Calculated properties

Compound; Functional; Remark; Standard deviation over sites of the Fermi level, counted upwards from the conduction band minimum, at which the ion takes two electrons and parts into a neutral O vacancy and a distant ion (charge +1) [eV]
F_O in amorphous In-Ga-Zn-O (In:Ga:Zn = 1:4:1); DD-PBE0; "a learned potential made the glass; not checked against measurements; some of the neutral vacancies are shallow in r2SCAN, and may ionise in a larger cell"; 0.29
chlorine-on-oxygen substitutional defect in InGaZnO4 (amorphous, low density, 5.53 g/cm³); DD-PBE0; "a learned potential made the glass; not checked against measurements; the sites that gave a value needn't be typical; some of the neutral vacancies are shallow in r2SCAN, and may ionise in a larger cell"; 0.17